Computed values

Task: estimate the rev-vdW-DF2//r²SCAN+rVV10 result for the reaction O-H* + Hf(MeCp)2Me(OMe) → O-Hf(MeCp)2(OMe)* + CH4 (first ligand exchange) on OH-terminated α-Al₂O₃(0001) with a bridging-OH coverage of 15.3 per nm² (1.37 nm² cell) (remark: r2SCAN+rVV10 missed its lab check on barriers).
Answer: Ea (relative to the adsorbed state) 1.77 eV, ETS − E(separated reactants) 0.93 eV, reverse activation barrier measured from the adsorbed final state 2.24 eV and overall energy barrier including desorption (largest rise from any state to a later one) 1.77 eV

Task: estimate the B2GP-PLYP-D3(BJ)//ωB97X-D3(BJ) result for gaseous SiMe3(dmae) (name: (2-dimethylaminoethoxy)trimethylsilane) (remark: not checked against measurements).
Answer: vertical IP 8.37 eV and first adiabatic ionization energy 7.34 eV